Task: estimate the Boltzmann equation in r2SCAN+U, with Ga's mass set to 27 result for delafossite CuGaO2 (R-3m) (temperature: 300, mass of: Ga, mass: 27.0).
Answer: share of the lattice thermal conductivity that is tunnelling between modes at 300 K by the Boltzmann equation in r2SCAN+U, with one element's mass changed 0.63 %, share of the heat-carrying phonons' scattering that is by four-phonon collisions at 300 K by the Boltzmann equation in r2SCAN+U, with one element's mass changed 13.6 %, free path beyond which half of the heat is carried at 300 K by the Boltzmann equation in r2SCAN+U, with one element's mass changed 44.6 nm, lattice thermal conductivity along a at 300 K by the Boltzmann equation in r2SCAN+U, with one element's mass changed 31.76 W/(m K), lattice thermal conductivity along b at 300 K by the Boltzmann equation in r2SCAN+U, with one element's mass changed 31.76 W/(m K) and lattice thermal conductivity along c at 300 K by the Boltzmann equation in r2SCAN+U, with one element's mass changed 45.78 W/(m K)